[DFT (r2SCAN)] BaMn2As2O (P4/mmm), neutral Mn vacancy, 24-atom cell: density of states within about 0.4 eV of the Fermi level = 0.322 states/eV per atom, spin polarisation near the Fermi level = -1.33 %, net spin moment of the cell = 4.31 μB, largest spin moment on one atom = 3.739 μB
[HISS] WRuGe2 (Fm-3m, cubic), neutral Ru vacancy, 32-atom cell: density of states within about 0.4 eV of the Fermi level = 0.773 states/eV per atom
[v2-sregTM] Lu3NiAl3Ge2 (P-62m): density of states within about 0.4 eV of the Fermi level = 0.421 states/eV per atom
[r²SCAN+D3(BJ)] 6R-tantalum diselenide, Pt-for-Ta substitution (site 1 of 2), 1 in 8: density of states within about 0.4 eV of the Fermi level = 0.498 states/eV per atom